formula  symmetry  method  result
Mg$_3$MnTe$_4$  I$\bar{4}$2m  HSE06, on the structure from r²SCAN  electronic dielectric constant 5.20
Be$_2$O$_5$Sr$_3$  P2$_1$/c  r2SCAN meta-GGA  electronic dielectric constant 3.18; lowest optical phonon frequency at Γ 16 cm^-1; highest Γ-point phonon frequency including LO–TO splitting 1074 cm^-1; lowest IR-active phonon frequency 16 cm^-1
ZrOS  P213  r²SCANh  electronic dielectric constant 6.65; lowest optical phonon frequency at Γ 144 cm^-1; highest Γ-point phonon frequency including LO–TO splitting 636 cm^-1
CaLu$_2$O$_4$  Pnma  r²SCAN0  electronic dielectric constant 3.61; lowest optical phonon frequency at Γ 38 cm^-1; highest Γ-point phonon frequency including LO–TO splitting 688 cm^-1